Calculated properties

Crystal & Space group & Method & Mean nearest-neighbour (NN) distance of vanadium for a coordination number of 8 [Å] \\
\hline
Fe6Al3VSi2 & Cmmm, no. 65 & r²SCAN & 2.402 \\
Fe6Ga3Al2V & Immm & PBEsol & 2.452 \\